Within DFT-r2SCAN, SrCa4Au2 in P2_1/m is found to have an atomic volume of 33 Å³ per atom.

Neutral B_Fe (next to 4 B, 1 Co, 3 Fe and 7 Ni) in Fe4CoNi3B4 in Amm2 (36-site supercell) was studied in DFT-HSE06, where its density of states N(E) averaged over approximately E_F ± 0.4 eV equals 0.295 states/eV per atom, its spin polarization around the Fermi energy equals -23.81 %, its M_tot per cell equals 35.8 μB and its maximum local spin moment equals 2.943 μB.

Within MS0, Ga6PAs5 in C2 is found to have a computed bandgap energy of 1.0 eV.

Within HSE06+D3(BJ), VSnSe4 in P-1 is found to have a magnetic moment of 0.2 Bohr magnetons per atom.

A neutral Sc interstitial in Sc8Ta in I4/mmm (27-atom cell) was studied in DFT-r2SCAN, where its density of states N(E) averaged over approximately E_F ± 0.4 eV equals 1.285 states/eV per atom.

BST 50/50 in R3m was studied in N12, where its average electron effective mass equals 1.02 m_0.

Within DFT-PBEsol, a (010)-oriented Hf2CoSn surface in P2_1/m (t_film = 7.2 Å) is found to have a γ_surf of 1.8 J m⁻².

Within DFT-r2SCAN, MgZn5STe2Se3 in Pm is found to have an atomic volume of 25 Å³ per atom.

Within MACE-MPA-0 (machine-learned potential), La_Sr in LiSrP in P-6m2 (sublattice concentration 1/8) is found to have a ΔE_sub of -0.3 eV.

Within DFT (LDA), Mn4Fe3RuNi4Ga4 in P-43m is found to have a density of states N(E) averaged over approximately E_F ± 0.4 eV of 0.795 states/eV per atom, a spin polarization around the Fermi energy of 39.93 %, a VRH shear modulus G of 88.95 GPa, an aggregate Young's modulus Y (VRH) of 236.3 GPa, a largest normal-mode wavenumber at the simulation cell's Brillouin-zone center of 310.0 cm^-1 and a maximum local spin moment of 2.668 μB.

a (11-20)-oriented CuBiS2 surface in R-3m (t_film = 6.3 Å) was studied in HLE16, where its electron affinity (EA) equals 5.1 eV.

Within r2SCAN+D3(BJ), Mo3Ru5 in P-6m2 is found to have a density of states N(E) averaged over approximately E_F ± 0.2 eV of 0.868 states/eV per atom.

Neutral Zn_Te (site 4 of 4) in Zn5SeTe4 in Cm (30-site supercell) was studied in GW (G0W0@r2SCAN), where its computed widest band gap in the vicinity of the Fermi level equals 1.059 eV and its computed energy gap between occupied and unoccupied states equals 1.059 eV.

Within DFT-HSE06, neutral Co_Al (11-fold site) in TiCoAl5 in P4/mmm (28-site supercell) is found to have a density of states N(E) averaged over approximately E_F ± 0.4 eV of 0.306 states/eV per atom.

a (10-10)-oriented Y3AuAl3Ge2 surface in P-62m (t_film = 6.0 Å) was studied in DFT-r2SCAN, where its vacuum work function equals 3.0 eV.

nickel trialuminide in Pmmm was studied in optB88-vdW, where its density of states N(E) averaged over approximately E_F ± 0.4 eV equals 0.410 states/eV per atom.